First-principles data

- Si(100)-(2×1), with one H on each dimer atom, band of the Si-H stretch of SiH bonded to three Si (8 modes per cell), 1.2 nm² cell: r²SCAN+rVV10 (remark: not checked against measurements; this method's intensities are noisy on Si and Ge, and weak ones by twofold or more) IR intensity per cell with the field normal to the surface 150 km/mol